Computed values

At the transition-state theory on ωB97M-V//r²SCAN+rVV10 level, bis(ethylcyclopentadienyl)ruthenium adsorbed on a full inhibitor layer of octylphosphonic acid (bound by OctPO3H2 + OH* → PC8H18O3* + H2O; 0.7 per nm²) on methyl-functionalized amorphous SiO$_2$ (model of SiOCH) with 2.8 Si-CH$_3$/nm² and 1.4 OH/nm² (1.45 nm² cell) (remark: not checked against measurements; one patch of a glass that a learned potential made; the slab may have a lower form; with estimated vibrations) shows a Arrhenius activation energy of molecular desorption (250 °C) of 0.92 eV, a log10 of the rate constant of molecular desorption in s⁻¹ (150 °C) of 7.3, a log10 of the rate constant of molecular desorption in s⁻¹ (250 °C) of 9.4 and a log10 of the rate constant of molecular desorption in s⁻¹ (350 °C) of 10.8.

At the transition-state theory on HSE06-D3(BJ)//r²SCAN+rVV10 level, tris(acetylacetonato)ruthenium adsorbed on a full inhibitor layer of acetic acid (bound by AcOH + NH2* → C2H3O2* + NH3; 4.3 per nm²), less one molecule per cell, on amorphous Si3N4 with 4.3 NH2 and 4.3 NH per nm² (1.16 nm² cell) (remark: not checked against measurements; one patch of a glass that a learned potential made; the slab has a lower form; with estimated vibrations) shows a Arrhenius activation energy of molecular desorption (250 °C) of 1.11 eV, a log10 of the rate constant of molecular desorption in s⁻¹ (150 °C) of 6.0, a log10 of the rate constant of molecular desorption in s⁻¹ (250 °C) of 8.6 and a log10 of the rate constant of molecular desorption in s⁻¹ (350 °C) of 10.3.

At the transition-state theory on HSE06-D3(BJ)//r²SCAN+rVV10 level, MoOCl4 adsorbed on a full inhibitor layer of acetic acid (bound by AcOH + OH* → C2H3O2* + H2O; 5.4 per nm²) on non-crystalline Al$_2$O$_3$ with 7.2 surface OH groups per square nanometer (1.11 nm² cell) (remark: not checked against measurements; one patch of a glass that a learned potential made; the reference layer relaxed to a lower form; the slab has a lower form; with estimated vibrations) shows a Arrhenius activation energy of molecular desorption (400 °C) of 0.95 eV, a log10 of the rate constant of molecular desorption in s⁻¹ (250 °C) of 8.4, a log10 of the rate constant of molecular desorption in s⁻¹ (400 °C) of 10.4 and a log10 of the rate constant of molecular desorption in s⁻¹ (550 °C) of 11.7.

At the transition-state theory on ωB97M-V//r²SCAN+rVV10 level, tetrakis(tert-butoxo)hafnium adsorbed on a full inhibitor layer of (dimethylamino)trimethylsilane (bound by SiMe3(NMe2) + H* → SiC3H9* + C2H7N; 2.5 per nm²), less one molecule per cell, on non-crystalline HfO$_2$ with 6.7 surface OH groups per square nanometer (1.19 nm² cell) (remark: not checked against measurements; crowded by its periodic images; one patch of a glass that a learned potential made; with estimated vibrations) shows a Arrhenius activation energy of molecular desorption (250 °C) of 1.31 eV, a log10 of the rate constant of molecular desorption in s⁻¹ (150 °C) of 5.2, a log10 of the rate constant of molecular desorption in s⁻¹ (250 °C) of 8.2 and a log10 of the rate constant of molecular desorption in s⁻¹ (350 °C) of 10.2.

At the transition-state theory on optB88-vdW//r²SCAN+rVV10 level, tricarbonyl(trimethylenemethane)ruthenium adsorbed on a full inhibitor layer of trichloro(propyl)silane (bound by Si(nPr)Cl3 → SiC3H7Cl2* + Cl*; 2.0 per nm²), less one molecule per cell, on bare Cu(111) (1.48 nm² cell) (remark: not checked against measurements; with estimated vibrations) shows a Arrhenius activation energy of molecular desorption (250 °C) of 0.68 eV, a log10 of the rate constant of molecular desorption in s⁻¹ (150 °C) of 9.5, a log10 of the rate constant of molecular desorption in s⁻¹ (250 °C) of 11.1 and a log10 of the rate constant of molecular desorption in s⁻¹ (350 °C) of 12.1.

According to transition-state theory on optB88-vdW//r²SCAN+rVV10, (1-ethyl-1,4-cyclohexadiene)(ethylbenzene)ruthenium adsorbed on non-crystalline TiO$_2$ with 4.1 surface OH groups per square nanometer (1.46 nm² cell) (remark: not checked against measurements; crowded by its periodic images; one patch of a glass that a learned potential made) has a Arrhenius activation energy of molecular desorption (250 °C) of 1.50 eV, a log10 of the rate constant of molecular desorption in s⁻¹ (150 °C) of 0.4, a log10 of the rate constant of molecular desorption in s⁻¹ (250 °C) of 3.8, a log10 of the rate constant of molecular desorption in s⁻¹ (350 °C) of 6.2 and a log10 of the rate constant of molecular desorption in s⁻¹ (450 °C) of 7.8.

According to transition-state theory on r²SCAN+rVV10, H2O adsorbed on a full inhibitor layer of aniline (bound by aniline + OH* → C6H6N* + H2O; 2.3 per nm²) on hydroxylated m-ZrO$_2$(-111) with 4.5 × 10¹⁴ bridging OH/cm² (1.33 nm² cell) (remark: this method missed its lab check on layers' densities and losses) has a Arrhenius activation energy of molecular desorption (250 °C) of 0.88 eV, a log10 of the prefactor of molecular desorption in s⁻¹ (250 °C) of 16.2, a log10 of the rate constant of molecular desorption in s⁻¹ (150 °C) of 5.8, a log10 of the rate constant of molecular desorption in s⁻¹ (250 °C) of 7.8, a log10 of the rate constant of molecular desorption in s⁻¹ (350 °C) of 9.1 and a log10 of the rate constant of molecular desorption in s⁻¹ (450 °C) of 10.1.

According to transition-state theory on rev-vdW-DF2//r²SCAN+rVV10, bis(tert-butylimido)bis(dimethylamido)molybdenum adsorbed on bare Pt(111) (1.07 nm² cell) (remark: this method missed its lab check on desorption; its electronic state is in doubt) has a Arrhenius activation energy of molecular desorption (250 °C) of 2.88 eV, a log10 of the rate constant of molecular desorption in s⁻¹ (150 °C) of -10.0, a log10 of the rate constant of molecular desorption in s⁻¹ (250 °C) of -3.5, a log10 of the rate constant of molecular desorption in s⁻¹ (350 °C) of 1.0 and a log10 of the rate constant of molecular desorption in s⁻¹ (450 °C) of 4.2.

At the transition-state theory on optB88-vdW//r²SCAN+rVV10 level, pentanenitrile adsorbed on bare W(110) (1.13 nm² cell) (remark: not checked against measurements) shows a Arrhenius activation energy of molecular desorption (250 °C) of 3.51 eV, a log10 of the rate constant of molecular desorption in s⁻¹ (150 °C) of -22.9, a log10 of the rate constant of molecular desorption in s⁻¹ (250 °C) of -14.8, a log10 of the rate constant of molecular desorption in s⁻¹ (350 °C) of -9.4 and a log10 of the rate constant of molecular desorption in s⁻¹ (450 °C) of -5.5.

According to transition-state theory on optB88-vdW//r²SCAN+rVV10, MoCl5 adsorbed on a full inhibitor layer of acetylacetone (enol) (bound by Hacac + OH* → C5H7O2* + H2O; 3.1 per nm²) on non-crystalline Ta$_2$O$_5$ with 4.7 surface OH groups per square nanometer (1.27 nm² cell) (remark: not checked against measurements; one patch of a glass that a learned potential made; the slab has a lower form; with estimated vibrations) has a Arrhenius activation energy of molecular desorption (400 °C) of 1.02 eV, a log10 of the rate constant of molecular desorption in s⁻¹ (250 °C) of 7.1, a log10 of the rate constant of molecular desorption in s⁻¹ (400 °C) of 9.3 and a log10 of the rate constant of molecular desorption in s⁻¹ (550 °C) of 10.7.

According to transition-state theory on r²SCAN+rVV10, H2O adsorbed on a full inhibitor layer of 3-hexyne (bound by hexyne + H* → C6H11*; 2.8 per nm²) on Cu$_2$O(100) surface bearing 5.6 bridging OH groups per nm², representing the native oxide of copper (1.43 nm² cell) (remark: this method missed its lab check on layers' densities and losses) has a Arrhenius activation energy of molecular desorption (250 °C) of 0.48 eV, a log10 of the prefactor of molecular desorption in s⁻¹ (250 °C) of 16.0, a log10 of the rate constant of molecular desorption in s⁻¹ (150 °C) of 10.3, a log10 of the rate constant of molecular desorption in s⁻¹ (250 °C) of 11.4, a log10 of the rate constant of molecular desorption in s⁻¹ (350 °C) of 12.1 and a log10 of the rate constant of molecular desorption in s⁻¹ (450 °C) of 12.6.

At the transition-state theory on r²SCAN+rVV10 level, bis(ethylcyclopentadienyl)ruthenium adsorbed on a full inhibitor layer of butanal (bound by butanal → C4H7O* + ½ H2; 3.8 per nm²) on bare (0001) face of ruthenium (1.57 nm² cell) (remark: not checked against measurements; with estimated vibrations) shows a Arrhenius activation energy of molecular desorption (250 °C) of 0.71 eV, a log10 of the prefactor of molecular desorption in s⁻¹ (250 °C) of 18.2, a log10 of the rate constant of molecular desorption in s⁻¹ (150 °C) of 9.8, a log10 of the rate constant of molecular desorption in s⁻¹ (250 °C) of 11.4 and a log10 of the rate constant of molecular desorption in s⁻¹ (350 °C) of 12.5.

At the transition-state theory on r²SCAN+rVV10 level, HfCl4 adsorbed on a full inhibitor layer of acetic acid (bound by AcOH → C2H3O* + O* + ½ H2; 3.9 per nm²) on bare Mo(110) (1.54 nm² cell) (remark: not checked against measurements; with estimated vibrations) shows a Arrhenius activation energy of molecular desorption (250 °C) of 1.73 eV, a log10 of the prefactor of molecular desorption in s⁻¹ (250 °C) of 17.1, a log10 of the rate constant of molecular desorption in s⁻¹ (150 °C) of -3.5, a log10 of the rate constant of molecular desorption in s⁻¹ (250 °C) of 0.5 and a log10 of the rate constant of molecular desorption in s⁻¹ (350 °C) of 3.1.

According to transition-state theory on rev-vdW-DF2//r²SCAN+rVV10, RuO4 adsorbed on NH-terminated TiN(111) (a full NH monolayer on the sites of the next N layer) (0.93 nm² cell) (remark: not checked against measurements; a structure isn't fully relaxed; includes a rearrangement of the surface) has a Arrhenius activation energy of molecular desorption (250 °C) of 2.00 eV, a log10 of the rate constant of molecular desorption in s⁻¹ (150 °C) of -7.4, a log10 of the rate constant of molecular desorption in s⁻¹ (250 °C) of -2.8, a log10 of the rate constant of molecular desorption in s⁻¹ (350 °C) of 0.3 and a log10 of the rate constant of molecular desorption in s⁻¹ (450 °C) of 2.4.

According to transition-state theory on r²SCAN+rVV10, bis(2,4-dimethylpentadienyl)ruthenium adsorbed on amorphous MoO$_3$ with 4.1 × 10¹⁴ OH/cm² (model of Mo native oxide) (1.46 nm² cell) (remark: not checked against measurements; a structure isn't fully relaxed; includes a surface proton's move; its electronic state is in doubt; one patch of a glass that a learned potential made; with estimated vibrations) has a Arrhenius activation energy of molecular desorption (250 °C) of 1.53 eV, a log10 of the prefactor of molecular desorption in s⁻¹ (250 °C) of 21.7, a log10 of the rate constant of molecular desorption in s⁻¹ (150 °C) of 3.4, a log10 of the rate constant of molecular desorption in s⁻¹ (250 °C) of 6.9, a log10 of the rate constant of molecular desorption in s⁻¹ (350 °C) of 9.3 and a log10 of the rate constant of molecular desorption in s⁻¹ (450 °C) of 10.9.

At the transition-state theory on rev-vdW-DF2//r²SCAN+rVV10 level, MoCl5 adsorbed on a full inhibitor layer of trimethoxy(propyl)silane (bound by Si(nPr)(OMe)3 → SiC5H13O2* + CH3O*; 1.3 per nm²) on bare C54-TiSi2(001) (1.57 nm² cell) (remark: not checked against measurements; its electronic state is in doubt; the inhibitors move aside, over an unknown barrier; the slab has a lower form; with estimated vibrations) shows a Arrhenius activation energy of molecular desorption (400 °C) of 4.91 eV, a log10 of the rate constant of molecular desorption in s⁻¹ (250 °C) of -27.9, a log10 of the rate constant of molecular desorption in s⁻¹ (400 °C) of -17.4 and a log10 of the rate constant of molecular desorption in s⁻¹ (550 °C) of -10.7.